DFT results

Au7Cu (space group I4/mmm) / PBEsol (remark: without LO-TO splitting) / highest phonon wavenumber at q = 0 (without LO–TO splitting) 162 1/cm
trigonal ordered Sn0.5Si0.375Ge0.125 (space group P3m1), +1.5% isotropic strain within the (0001) plane / PET-OMAD-S (machine-learned potential) / atomic volume 28 Å³/atom